crystal  space group  case  theory  remark  result
Bi2GeO5  Cmc21  +3% biaxial strain in the (001) plane  MACE-MPA-0 (machine-learned potential)  -  ΔE vs. the undeformed cell 11.98 meV atom⁻¹; mean biaxial stress (tension positive) 3.834 GPa
Ru4NiAl5  #12  -1.5% [010] uniaxial strain  PET-MAD-S 1.6 (machine-learned potential)  -  ΔE vs. the undeformed cell 2.998 meV atom⁻¹; tension-positive uniaxial stress -4.852 GPa
In3Ga2P2As3  #44  -3.6% equibiaxial strain in (010)  DFT-PBEsol  -  ΔE vs. the undeformed cell 27.21 meV atom⁻¹; mean biaxial stress (tension positive) -4.895 GPa
cubic TiS2  Fd-3m  +2% biaxial strain in the (110) plane, other dimensions held  r2SCAN-L  -  ΔE vs. the undeformed cell 5.204 meV atom⁻¹; mean biaxial stress (tension positive) 2.415 GPa
Ga2AsSb  #160  +2% biaxial strain parallel to (10-10), zero out-of-plane strain  MACE-MPA-0 (machine-learned potential)  -  ΔE vs. the undeformed cell 7.832 meV atom⁻¹; mean biaxial stress (tension positive) 2.243 GPa
Mn3Ni5  #65  uniaxial ε_[010] = +2%, ε⊥ = 0  PET-OMat-S (machine-learned potential)  -  ΔE vs. the undeformed cell 2.997 meV atom⁻¹; tension-positive uniaxial stress 4.101 GPa
W3MoO12  #107  -2.4% [100] uniaxial strain  PET-OMAD-S (machine-learned potential)  -  ΔE vs. the undeformed cell 12.02 meV atom⁻¹; tension-positive uniaxial stress -11.42 GPa
beta-tin  -  uniaxial ε_[001] = +2.4%, ε⊥ = 0  PET-OMat-S (machine-learned potential)  -  ΔE vs. the undeformed cell 4.139 meV atom⁻¹; tension-positive uniaxial stress 1.836 GPa
HgZn3SSe3  Cm  +1.2% biaxial strain in the (001) plane  PET-OMat-S (machine-learned potential)  -  ΔE vs. the undeformed cell 1.744 meV atom⁻¹; mean biaxial stress (tension positive) 0.946 GPa
D019 WCo3  P63/mmc  +2.4% biaxial strain in the (0001) plane  DFT-HSE06  doubtful  ΔE vs. the undeformed cell 15.93 meV atom⁻¹; mean biaxial stress (tension positive) 3.300 GPa
paraelectric barium aluminate  -  uniaxial ε_[0001] = +2.4%, ε⊥ = 0  PET-MAD-S 1.6 (machine-learned potential)  -  ΔE vs. the undeformed cell 5.745 meV atom⁻¹; tension-positive uniaxial stress 5.061 GPa
HfSi4C4Sn  Cm  +3% biaxial strain in the (001) plane  DFT-PBEsol  -  ΔE vs. the undeformed cell 18.38 meV atom⁻¹; mean biaxial stress (tension positive) 6.479 GPa
CdZnTe2  P-4m2  +3% uniaxial strain along [110], other dimensions held  Stillinger-Weber (force field)  -  ΔE vs. the undeformed cell 6.030 meV atom⁻¹; tension-positive uniaxial stress 2.055 GPa
Ba2PtCuSb2  P-6m2  +3% biaxial strain in the (0001) plane, other dimensions held  MACE-MPA-0 (machine-learned potential)  -  ΔE vs. the undeformed cell 22.97 meV atom⁻¹; mean biaxial stress (tension positive) 3.739 GPa
orthorhombic tridymite (silica)  #20  +0.8% equibiaxial strain in (010)  DFT-r2SCAN  -  ΔE vs. the undeformed cell -0.025 meV atom⁻¹; mean biaxial stress (tension positive) 0.301 GPa
In6TeSe2S3  P3m1  -1% uniaxial strain along [11-20]  PET-OMat-S+D3(BJ) (machine-learned potential)  -  ΔE vs. the undeformed cell 0.534 meV atom⁻¹; tension-positive uniaxial stress -0.582 GPa